{"formula": "Hf4IrAu", "sg": "P4/mmm", "xc": "DFT (r2SCAN)", "Hf 5d projected DOS at the Fermi level (states/eV per Hf atom)": 0.40, "Ir 5d projected DOS at the Fermi level (states/eV per Ir atom)": 0.64, "Au 5d projected DOS at the Fermi level (states/eV per Au atom)": 0.076}